Simulation summary

## wurtzite AlN (10-10) slab model (space group P63mc, 6 cation layers, no substrate), unpassivated slab, 3×2 in-plane supercell, 1 Y in place of Al per 92 Å², dopants in the second cation plane
one-shot HSE06 on r²SCAN+rVV10 orbitals and geometries results
remark: the same calculation in r2SCAN+rVV10 missed its lab check
yttrium segregation energy with respect to the slab center (negative values favor segregation): -0.344 eV per Y

## low-cristobalite SiO2(101) (single-silanol coverage: 4.9 nm⁻²), band of the bend of OH bonded to Ru and Si (mixed with the Si-O stretch of O bonded to Ru and Si; one mode per cell) at the reacting site after the step O-Ru(EtCp)* + N2H4 → O-Ru(NHNH2)* + EtCpH (earlier: Ru(EtCp)(dmpd) binds at O-H and loses dmpd as Hdmpd; dmpd = 2,4-dimethylpentadienyl), 1.6 nm² surface cell
GGA-PBEsol results
remark: such values missed their lab check in r2SCAN+rVV10; the product may have lower forms
band position (harmonic approximation): 1043 cm-1

## zinc-blende GaP (F-43m, #216), vacancy on the Ga sublattice (VGa), spin magnetic moments of 1 and 0 μB in charge states -2 and -3, respectively
HSE06 hybrid DFT results
remark: such energies were too low in their lab check
vertical photoluminescence energy for electron capture at charge -2: 0.84 eV
vertical defect-to-conduction-band transition energy, initial charge -3: 1.35 eV
vertical emission energy for recombination of a valence band hole with the defect in charge state -3: 0.91 eV
vertical absorption energy for exciting a valence band electron to the defect at charge -2: 1.41 eV

## reaction HfCp2(NH)Cl* → HfCp2Cl* + NH* on Hf/N-terminated HfN(100)
rev-vdW-DF2 results
remark: a lower path, on which other bonds change too, may exist; the barrier may be too low, as DFT didn't follow the whole path; the barrier may be far too high, as the path may not begin at the reactant's lowest pose
breaking Hf-N bond distance at the TS: 3.16 Å
rigid-slab imaginary frequency at the first-order saddle point, given as a positive number: 49 cm-1
net adsorbate charge at the transition state from Bader analysis: -1.47 e
ZPE(TS) − ZPE(reactant state): 0.01 eV

## β-Si3N4 (P63/m), Tc on Si's site, charge 0, spin 1/2, about Cs symmetry, nucleus: Si with 4 N at 1.70 to 1.74 Å, 3.01 Å from the atom with the most spin, mean of 2 alike
DD-PBE0 on HSE06 geometries results
Voronoi atomic spin population ρ: 0.005 electrons

## cubic BN (F-43m) with C on 3.12% of the N sites (2.7×10²¹ cm⁻³), periodic array of neutral dopants, at the undoped r2SCAN lattice, site symmetry -43m, no spin-orbit coupling
TASK on r²SCAN geometries results
remark: the same calculation in HSE06 missed its lab check; another form is close in energy, and other methods may prefer it
calculated ΔE_g on doping (host-like band edges): -0.264 eV

## Si,Sn co-doped antipolar orthorhombic Pbca HfO2 with 6.25% Si and 6.25% Sn on the cation sites, zero pressure, one Hf28Si2Sn2O64 SQS
r²SCAN+rVV10 results
effective coordination number (ECN) of Si: 4.7
mean bond length around Si: 1.767 Å
effective coordination number (ECN) of Hf: 6.8
mean bond length around Hf: 2.129 Å
effective coordination number (ECN) of Sn: 6.7
mean bond length around Sn: 2.122 Å

## 2H-MoSe2, substitutional Cu impurity at the Mo site (CuMo)
HSE06 hybrid DFT results
remark: this method missed its lab check on levels
zero-phonon line (ZPL) for electron capture at q = 0: 0.94 eV
E_rel (e⁻ capture at q = 0): 0.07 eV
PL band maximum ħω_max for radiative capture of a CBM electron in charge state 0: 0.87 eV
luminescence band width at 300 K for capture of an electron by the defect with charge 0: 0.14 eV

## zinc-blende ZnS, H-Na pair (H_i–Na_Zn), charge 0, atom: Zn with 4 S at 2.28 to 2.40 Å and 1 Na at 2.84 Å, 2.8 Å from the defect
r2SCAN meta-GGA results
remark: leaves out electrons in basins with no nucleus
QTAIM atomic charge of Zn in the ground state: 0.91 e
shift in the QTAIM atomic charge of Zn from its value in the defect-free crystal: -0.03 e

## a free-standing (111) film of 3 cation layers cut from polar orthorhombic (Pca21) Hf0.5Zr0.5O2, polar axis c, Hf and Zr in alternate planes, with 4 × (O replaced by 2 F) on each face per 45 Å² cell
LDA on r²SCAN+rVV10 geometries results
remark: not checked against measurements; includes the effect of the field from its faces' net charge; it may have no barrier to the lower form; only metastable
E − E_ref (ref.: bulk monoclinic P21/c with isolated HF and H2O at 0 K): -430.0 meV per cation

## F2 on clean Cu(100), coverage 0.99 per nm², reacted: split into 2 × F (on Cu), 1 F-F bond opened
vdW-DF2 results
minimum F-Cu distance between adsorbate F and surface Cu: 2.00 Å

## alpha-Al2O3, O-Ga pair (O_i–Ga_Al), energetically preferred configuration in each charge state
DD-r²SCAN results
remark: not checked against measurements
defect relaxation volume for q = 0: 10.3 Å³
strain derivative of the formation energy in charge state 0 under tensile biaxial strain in the (001) plane: -330 meV/%
rate of change of the formation energy with uniaxial-stress tensile strain along [100], q = 0, lowest value over orientations: -152 meV/%
highest slope of formation energy vs. tensile strain among defect orientations, uniaxial stress along [100], charge 0: -73 meV/%

## Si-I, Bi-vacancy complex (VSi–BiSi), energetically preferred configuration in each charge state
HSE06 hybrid DFT results
remark: the spin is unsure; it may have changed its form
E_f(ε) − E_f(0) for charge state q = 0, biaxial strain ε = -2% in the (001) plane, most favorable orientation: -414 meV

## RuSi (Pm-3m, #221), substitutional Y impurity at the Si site (YSi)
optB86b-vdW on r²SCAN geometries results
remark: not checked against measurements
Y impurity formation energy, referenced to bulk Y and bulk Si: 0.72 eV

## the second transition state in the aqueous cleavage of the Ta-N bond of TaO(OH)2-NHTaO(OH)2 (a cluster model of the oxidised surface of a nitride of Ta) by HF, 3 further explicit waters, etchant at 1 mol/L, a path on which the metal first binds the new group; at this point: Ta-N breaks and H transfer
B3LYP-D4/C-PCM results
Ta–N_LG distance (LG: leaving group): 3.157 Å
absolute value of the imaginary frequency: 41 cm-1

## gas-phase ligand exchange Pt(acac)2 + SiH(CH3)3 → PtH(acac) + Si(CH3)3(OC(CH3)(CHC(CH3)(O))), acac: acetylacetonate
r²SCAN-D4//ωB97X-D3(BJ) results
remark: not checked against measurements
singlet TS enthalpy at 298 K with respect to the isolated reactants (step 2 of 2): 44.1 kJ mol⁻¹

## the gas-phase abstraction Sc(Me-amd)3 + OH → Sc(CH3NC(CH3)NCH2)(Me-amd)2 + H2O, Me-amd: N,N'-dimethylacetamidinate
r²SCAN-D4//ωB97X-D3(BJ) results
remark: the same calculation in ωB97M-V missed its lab check on transition metals' reaction enthalpies
heat of reaction ΔH at 298 K: -142.2 kJ mol⁻¹

## Ru(acac)2(CO)2 adsorbed on Al-terminated RuAl(100) precovered with 4.3 C2H5 per nm², 1.61 nm² cell, acac: acetylacetonate
RPBE//rev-vdW-DF2 results
remark: the same calculation in rev-vdW-DF2 missed its lab check on clean surfaces
adsorption energy E_ads (negative = bound): 2.83 eV

## perovskite BaZrO3 with 6 Hf for Zr in 8 formula units, one quasi-random cell, stress-free, space group P4/mmm, pseudocubic axes a ≤ b ≤ c, single domain at 0 K and fixed strain
r²SCAN+rVV10 with PBEsol's Born charges and ε∞ results
remark: not checked against measurements
large-signal permittivity along c over ±1 MV/cm: 38.1
P_c(E_c = 1 MV/cm) − P_c(0) for a field along c: 3.29 μC/cm²
ESD at 1 MV/cm along c: 1.66 J/cm³

## SiH3N(CH3)2* dissociation into SiH2N(CH3)2* and H* on Si-terminated NbSi2(10-12) with 16.3 preadsorbed F atoms per nm², supercell area of 1.53 nm²
harmonic transition-state theory on RPBE//rev-vdW-DF2 results
remark: the surface itself rearranges; it may split as it lands; the layer has a lower arrangement that the search missed; the layer rearranges into a higher form than its reference, and a lower one may exist; may include a further rebuilding of the surface; may be too fast, as any rise to the separated fragments isn't counted
200 °C forward rate constant, log10(k/s⁻¹): -1.8
300 °C forward rate constant, log10(k/s⁻¹): 0.6
400 °C forward rate constant, log10(k/s⁻¹): 2.3

## amorphous oxide of In and Ga in the atomic ratio 1:1, Ga atom (bonded to 5 O; 2.50 Å from the defect) at interstitial H (charge +1; as a hydroxyl; nearest metals In at 2.4 Å, Ga at 2.4 Å, Ga at 2.5 Å, In at 2.6 Å and In at 3.8 Å)
LAK on r²SCAN geometries results
remark: such values missed their lab check; a learned potential made the glass
⁷¹Ga quadrupole coupling constant (C_Q): 11.6 MHz

## GaSb (F-43m), recoiling Sb atom, bonded to 4 Ga, 144-atom cell at 0 K, kicked along [1 0.08 0.09], 55° from pointing at a bonded neighbour, on a line that passes 1.6 Å from the Ga atom 4.8 Å ahead, one trajectory after a recoil of 13.1 eV
r²SCAN molecular dynamics results
PE at 866.12 fs, referenced to the perfect lattice: 7.28 eV
PE at 1293.57 fs, referenced to the perfect lattice: 4.08 eV
PE at 1938.57 fs, referenced to the perfect lattice: 3.52 eV

## the gas-phase ion-pair formation e⁻ + BCl2(NC4H8) → BCl2⁻ + NC4H8⁺ (rearranged) + e⁻, ligand: pyrrolidino
ωB97M-V//ωB97X-D3(BJ) results
remark: not checked against measurements
minimum energy thermochemically required for the reaction at 0 K: 9.23 eV

## wurtzite GaN (P63mc), F on N's site next to a vacancy of Ga, in its lowest form at each charge
r2SCAN meta-GGA results
remark: not checked against measurements
(0/1−) acceptor level above the valence band: 1.10 eV
dε(0/-1)/dP, referenced to the VBM: 0 meV/GPa
d[E_C − ε(0/-1)]/dP: 35 meV/GPa